Calculated properties

oxygen (space group Aea2) / r2SCAN+D4 / net magnetic moment μ 0.00 μB/atom
CoNbO4 (space group P-421m) / r2SCAN+U / net magnetic moment μ 0.00 μB/atom